formula & space group & system & experiment & method & result \\
\hline
GeNbTe6(201) slab & C2/m & - & - & r²SCAN+D4 & electron work function 4.24 eV \\
Sc3CoGe2 & Pnma & - & - & DFT-r2SCAN & enthalpy of formation -0.74 eV atom⁻¹ \\
Th2Cu7Ga3 & P2/m & - & - & DFT-r2SCAN & mass density 9.69 g/cc; ΔE vs. competing phases 6 meV per atom; atomization energy per atom 4.31 eV atom⁻¹; Fermi-level density of states 0.44 per eV per atom \\
CsHg2Br5 & P21/m & no spin & - & r²SCAN+rVV10 & enthalpy of formation -0.95 eV atom⁻¹ \\
Ag3ScCl6 & R-3 & neutral scandium vacancy (V_Sc), Sc-rich & - & DFT-r2SCAN & formation energy 8.88 eV \\
Zn2SiS4(100) slab & I-42m & - & - & DFT-r2SCAN & surface energy σ 0.45 J/m2 \\
Te2SO7 & Pmn21 & - & density 4.61 g/cm³ (calculated from X-ray cell) & r²SCAN+D4 & mass density 4.61 g/cc; ΔE vs. competing phases -47 meV per atom \\
AlSe & R-3m & - & - & vdW-DF3-opt2 & enthalpy of formation -0.72 eV atom⁻¹ \\
NiRh3(111) slab & I4/mmm & - & - & DFT-r2SCAN & surface energy σ 2.38 J/m2 \\
LiNb8O14 & Pbam & - & - & DFT-r2SCAN & cell volume per atom 12.2 Å³ per atom \\
Ca5Zn6 & Cmmm & - & - & DFT-r2SCAN & incompressibility 36 GPa \\
AgInW2O8 & P2/c & - & - & the study of doping limits (r²SCAN, against HSE06's band edges) & E_CBM − E_pin for n-type doping 1.18 eV; p-type doping limit above the VBM 1.28 eV \\
dolomite-type BaTi(BO3)2 & - & - & - & DFT-r2SCAN & mass density 4.18 g/cc; ΔE vs. competing phases -13 meV per atom; atomization energy per atom 6.64 eV atom⁻¹ \\
LaMgNi2(102) slab & Pnma & spin polarization neglected & - & DFT-r2SCAN & electron work function 2.74 eV \\
SrRhGa6 & P4/mmm & - & - & DFT-r2SCAN & cell volume per atom 19.1 Å³ per atom \\
Cu2CdSiSe3S & Cm & - & - & DFT-HSE06 & calculated smallest valence-to-conduction band separation at the same k-point 1.69 eV; calculated Eg (with SOC) 1.64 eV \\